{"formula": "(101)-oriented Nb₄BeC₂ surface", "sg": "C2/m", "xc": "r²SCAN", "remark": "on (101), with the saddle 0.52 eV below the gas", "activation barrier Ea for dissociative adsorption of NH₃(g) calculated with the r2SCAN functional [eV]": 0.00}